First-principles data

We ran PET-MAD-S 1.6 (machine-learned potential) on the (0 1 0) facet of TiIrSi₂ (P2₁/m) (4.0 Å film) and found that its surface energy per unit area is 1.63 J m-2.
When the (112̄0) facet of AlB2-type magnesium diboride (4.6 Å film) is calculated with GGA-PBEsol (remark: doubtful: it includes the strain energy of another functional's geometry), the surface energy per unit area is 2.71 J m-2.
We ran GGA-PBEsol on the (0 1 0) facet of HfTiSi₂ (P2₁/m) (3.7 Å film) (remark: doubtful: it includes the strain energy of another functional's geometry) and found that its surface energy per unit area is 2.15 J m-2.
When the (1 0 0) facet of CaZn₂Ge₂ (P4/nmm) (6.3 Å film) is calculated with PET-OMAD-S (machine-learned potential), the surface energy per unit area is 0.79 J m-2.
We ran PET-OMat-S (machine-learned potential) on the (1 1 1) facet of face-centered cubic barium (10.7 Å film) and found that its surface energy per unit area is 0.19 J m-2.
We ran GGA-PBE on the (0001) facet of δ-Al₃Ni₂ (19.6 Å film) and found that its surface energy per unit area is 1.67 J m-2.
When the (112̄0) facet of CdZnSe₂ (P3m1) (10.3 Å film) is calculated with r2SCAN+D3(BJ)-ATM (remark: doubtful: it includes the strain energy of another functional's geometry), the surface energy per unit area is 0.40 J m-2.
We ran SevenNet-0 (machine-learned potential) on the (0 0 1) facet of B20 manganese monosilicide (4.5 Å film) and found that its surface energy per unit area is 1.69 J m-2.
When the (100) surface of rutile SnO2 (P42/mnm) (9.5 Å film) is calculated with rigid-ion Morse (force field), the surface energy per unit area is 2.20 J m-2.
We ran RPBE on the (1 0 0) facet of Ga₄AlP₅ (I4̄m2) (7.8 Å film) (remark: doubtful: it includes the strain energy of another functional's geometry) and found that its surface energy per unit area is 0.70 J m-2.
We ran GGA-PBE on the (001) surface of ZrOSe (P213) (5.8 Å film) (remark: doubtful: it includes the strain energy of another functional's geometry) and found that its surface energy per unit area is 0.99 J m-2.
When the (1 0 0) facet of YZnAsO (P4/nmm) (7.9 Å film) is calculated with GGA-PBEsol (remark: doubtful: it includes the strain energy of another functional's geometry), the surface energy per unit area is 0.96 J m-2.
We ran r2SCAN meta-GGA on the (1 0 0) facet of anti-K2NiF4-type Ca₄P₂O (4.5 Å film) and found that its surface energy per unit area is 0.78 J m-2.
We ran GGA-PBEsol on the (001) surface of IrO2 (P42/mnm) (4.7 Å film) and found that its surface energy per unit area is 2.91 J m-2.
We ran MACE-MPA-0 (machine-learned potential) on the (1 0 0) facet of Th2S3-type titanium(III) oxide (11.8 Å film) and found that its surface energy per unit area is 0.72 J m-2.
When the (0001) facet of A-type lutetium oxide (17.2 Å film) is calculated with rSCAN (remark: doubtful: it includes the strain energy of another functional's geometry), the surface energy per unit area is 0.91 J m-2.
When the (11-20) surface of InGaAs2 (P3m1) (8.4 Å film) is calculated with SevenNet-l3i5 (machine-learned potential), the surface energy per unit area is 0.41 J m-2.
We ran r2SCAN meta-GGA on the (010) surface of HfZrSe4 (P21/m) (5.9 Å film) and found that its surface energy per unit area is 0.93 J m-2.
When the (1 1 0) facet of CsCl-type iron monoaluminide (8.0 Å film) is calculated with GGA-PBE (remark: doubtful: it includes the strain energy of another functional's geometry), the surface energy per unit area is 1.93 J m-2.
When the (0 0 1) facet of C11b CuZr₂ (22.1 Å film) is calculated with EAM (force field), the surface energy per unit area is 1.30 J m-2.
We ran PW91 on the (001) surface of rock-salt AgCl (Fm-3m) (16.3 Å film) and found that its surface energy per unit area is 0.18 J m-2.
We ran DFT-LDA on the (11-20) surface of Zr3NbC4 (R-3m) (8.2 Å film) (remark: doubtful: it includes the strain energy of another functional's geometry) and found that its surface energy per unit area is 3.61 J m-2.
We ran RPBE on the (1 1 0) facet of Hf₄TiN₅ (I4/mmm) (8.9 Å film) (remark: doubtful: it includes the strain energy of another functional's geometry) and found that its surface energy per unit area is 1.30 J m-2.
When the (101̄0) facet of AlCu (R3̄m) (4.8 Å film) is calculated with GGA-PBEsol, the surface energy per unit area is 1.19 J m-2.
When the (112̄0) facet of MgCd₃S₂Te₂ (R3m) (8.7 Å film) is calculated with PET-OMAD-S (machine-learned potential), the surface energy per unit area is 0.27 J m-2.
When the (10-10) surface of Ti3CN2 (P-3m1) (5.2 Å film) is calculated with GGA-PBE, the surface energy per unit area is 2.97 J m-2.
When the (100) surface of NaGa4 (I4/mmm) (4.2 Å film) is calculated with PET-OMAD-S (machine-learned potential), the surface energy per unit area is 0.58 J m-2.
We ran GGA-PBE on the (1 1 0) facet of alpha-tin monosulfide (Pnma) (7.6 Å film) and found that its surface energy per unit area is 0.29 J m-2.
We ran GGA-PBE on the (11-20) surface of Al2CO (P-6m2) (8.6 Å film) (remark: doubtful: it includes the strain energy of another functional's geometry) and found that its surface energy per unit area is 1.18 J m-2.
When the (11-20) surface of Al2PSb (P3m1) (14.3 Å film) is calculated with r2SCAN meta-GGA, the surface energy per unit area is 0.53 J m-2.
We ran GGA-PBE on the (112̄0) facet of Y₂In (P6₃/mmc) (10.6 Å film) (remark: doubtful: it includes the strain energy of another functional's geometry) and found that its surface energy per unit area is 0.90 J m-2.
When the (1 1 1) facet of cuprite (cuprous oxide) (7.5 Å film) is calculated with PET-OMat-S+D3(BJ) (machine-learned potential), the surface energy per unit area is 1.21 J m-2.